crystal; space group; case; experiment; method; remark; result
NbAu3; P4/mmm; -; -; PET-MAD-S 1.6 (machine-learned potential); -; atomic volume 17.8 Å³ per atom
tetragonal SrHfPd₂; P4/mmm; -; -; SevenNet-l3i5 (machine-learned potential); -; atomic volume 21.9 Å³ per atom
tetragonal Rb₂Mg₂PSb; P4mm; -; -; PET-OMat-S (machine-learned potential); -; "C44 10.99 GPa; Voigt-Reuss-Hill Poisson ratio ν_VRH 0.219; longitudinal acoustic velocity (polycrystalline average) 3.510 km/s; transverse sound velocity vt of the polycrystalline aggregate 2.106 km/s; elastic Debye temperature θD 220.5 K"
orthorhombic cobalt monosilicide; Pnma; -; -; r2SCAN; -; lowest zone-center optical phonon frequency (negative if imaginary) 153.2 cm-1
tetragonal CsRbLi₂Te₂; P4mm; -; -; r2SCAN; -; calculated smallest valence-to-conduction band gap at the same k-point 2.831 eV
tetragonal RbKHgTe; I4̄m2; -; -; r2SCAN+D4; -; "direction-averaged optical dielectric constant 5.692; isotropically averaged refractive index n(λ → ∞) 2.386; ne − no 0.000"
orthorhombic SrCaCdAsP; Cmc2₁; -; -; r2SCAN; doubtful; effective mass of electrons 0.18 m_e
tetragonal TaVNi₂Al₂; P4̄m2; -; -; vdW-DF3-opt2; without LO-TO splitting; maximum zone-center phonon frequency (no LO-TO splitting) 364 cm-1
tetragonal Ag₂HgSbTe₄; I4̄2m; -; -; PBEsol; without LO-TO splitting; maximum zone-center phonon frequency (no LO-TO splitting) 152 cm-1
monoclinic MnGe₂I₆; C2/m; lattice fixed to that of MgGe₂I₆; -; SCAN+rVV10; -; highest spin moment of any atom 4.471 Bohr magnetons
hexagonal W₂Al; P6₃/mmc; -; -; AM05; -; N(E) within ~0.2 eV of EF 0.699 states/eV per atom
tetragonal Ni₄Zn₃Al; I4/mmm; pressurized to 5 GPa; -; r2SCAN; without LO-TO splitting; maximum zone-center phonon frequency (no LO-TO splitting) 352 cm-1
trigonal ZrTaC₂; P3̄m1; -; -; SevenNet-l3i5 (machine-learned potential); -; atomic volume 12.2 Å³ per atom
trigonal Hf₂Ti₂CN₃; P3̄m1; lattice fixed to that of Hf₂Zr₂CN₃; -; HSE06; -; calculated electronic band gap 0.00 eV
ZrTiNi2Ge4; P4mm; -; -; MACE-MPA-0 (machine-learned potential); without LO-TO splitting; maximum zone-center phonon frequency (no LO-TO splitting) 260 cm-1
LaOs2Al2B; P4/mmm; -; -; optB88-vdW; without LO-TO splitting; maximum zone-center phonon frequency (no LO-TO splitting) 593 cm-1
hexagonal CaCuAl; P6̄m2; -; -; SCAN; -; "N(E) within ~0.2 eV of EF 0.589 states/eV per atom; ⟨vF⟩ 6.643 10⁵ m/s"
tetragonal Fe₂RuIn₃; P4/mmm; -; -; PBEsol; -; "C13 124.2 GPa; C33 205.0 GPa; C44 71.21 GPa; highest spin moment of any atom 2.080 Bohr magnetons; Voigt-Reuss-Hill Poisson ratio ν_VRH 0.330; longitudinal acoustic velocity (polycrystalline average) 4.355 km/s"
orthorhombic K₂MgH₃F; Immm; pressurized to 3 GPa; -; HSE06; -; calculated electronic band gap 4.86 eV
trigonal TiSnS₄; P3m1; -2% (0001) biaxial strain; -; HISS; -; calculated smallest valence-to-conduction band gap at the same k-point 1.741 eV
Ga3Sb2; P-3m1; -; -; PBEsol; -; formation enthalpy 0.04 eV per atom
monoclinic Ag₃AlGa₂O₆; C2/m; -; -; TASK; -; calculated electronic band gap 1.95 eV
rhombohedral Ti₂V₃Mn; R3̄m; -; -; r2SCAN; -; lowest zone-center optical phonon frequency (negative if imaginary) 167.2 cm-1
cubic perovskite CsCaBr3; Pm-3m; -0.5% uniaxial strain along [001]; -; CHGNet 0.3.0 (machine-learned potential); -; "strain energy per atom 0.100 meV/atom; uniaxial stress (tension positive) -0.166 GPa"
MoSi2-type Au₂Al; -; -0.5% (001) biaxial strain; -; SOGGA; -; atomic volume 15.9 Å³ per atom
orthorhombic copper antimony diselenide; Pnma; lattice fixed to that of CuSbS₂; unstrained CuSbSe2 (Pnma): band gap 1.09 eV (approximate value); HSE06; -; calculated electronic band gap 0.94 eV
tetragonal HgZnTe₂; P4̄m2; -; -; HSE06; -; calculated smallest valence-to-conduction band gap at the same k-point 0.816 eV
tetragonal Nb₈V; I4/mmm; -; -; HSE06; -; formation enthalpy 0.03 eV per atom
Hg4Se3Te; R3m; +2.4% biaxial strain in the (11-20) plane; -; SG4; -; lowest zone-center optical phonon frequency (negative if imaginary) 18.56 cm-1
chalcopyrite CuBSe₂; -; -; -; LDA; doubtful: it includes the strain energy of another functional's geometry; formation enthalpy -0.13 eV per atom
tetragonal MgNiP; P4/nmm; -; -; OFR2; -; atomic volume 13.8 Å³ per atom
tetragonal ScAu₄; I4/m; under uniaxial strain of +2.4% in the [110] direction; -; PBEsol; without LO-TO splitting; maximum zone-center phonon frequency (no LO-TO splitting) 224 cm-1